Formula  Symmetry  Case  Method  Remark  Result  experiment
Pd3Ta(100) surface  No. 11  9.5 Å thick  DFT-LDA  -  work function 5.0 eV  -
Cu8Al  -  (100) film, about 8 Å thick ({110} on the underlying cubic axes)  DFT (PBEsol)  doubtful  D(E) averaged from about 0.2 eV below to about 0.2 eV above E_F 0.290 states/eV per atom  -
P2Pd7Sn(110) surface  No. 69  7.9 Å thick  DFT (PBEsol)  -  work function 4.8 eV  -
S4TaW  No. 59  -  r2SCAN+D3(BJ)-ATM  -  D(E) averaged from about 0.4 eV below to about 0.4 eV above E_F 0.394 states/eV per atom  -
Sr2NiAuN  P4/mmm  -  OFR2  -  D(E) averaged from about 0.4 eV below to about 0.4 eV above E_F 0.499 states/eV per atom  -
Ruddlesden-Popper Ba2O4Zr  No. 139  calcium substituting for barium (CaBa), 1-in-10 replacement  SOGGA  -  calculated widest gap in the density of states around E_F 3.060 eV; calculated E_LUMO − E_HOMO 3.060 eV  -
Co2PdNi2  I4/mmm  -  DFT (PBEsol)  -  D(E) averaged from about 0.2 eV below to about 0.2 eV above E_F 1.056 states/eV per atom; spin polarization P close to the Fermi level -70.24 %; modulus of rigidity (Hill average) 108.1 GPa; polycrystalline Young's modulus (Hill) 279.3 GPa; elastic stiffness constant C11 404.6 GPa; elastic stiffness constant C12 95.29 GPa  -
willemite (zinc orthosilicate)  -  -  HSE06 hybrid DFT  -  calculated widest gap in the density of states around E_F 4.780 eV; calculated E_LUMO − E_HOMO 4.780 eV  band gap 5.4 eV (willemite)
Ba2In2O5  Pmm2  neutral H interstitial, 36-atom cell, from the pure elements  SevenNet-l3i5 (machine-learned potential)  -  ΔE_f -0.8 eV  -
Cd3MgO8Sn2  No. 6  -  HSE06 hybrid DFT  -  average distance from Cd to its 6 nearest neighbors 2.343 Å; average distance from Mg to its 6 nearest neighbors 2.210 Å  -
C5Ta3V2(100) surface  No. 12  13.3 Å thick  r2SCAN meta-GGA  -  work function 4.2 eV  -
BC3Co2La2  No. 1  -  MACE-MPA-0 (machine-learned potential)  -  modulus of rigidity (Hill average) 64.28 GPa; polycrystalline Young's modulus (Hill) 169.4 GPa; highest phonon frequency at q = 0 for the cell used in the calculation 1285 1/cm; ΔH_mix relative to LaCoC2 (Cc) and LaCoB2 (Cc) -21.34 meV per atom; Hill-averaged Poisson ratio 0.318; longitudinal sound speed in the polycrystalline material 6.022 km s⁻¹  -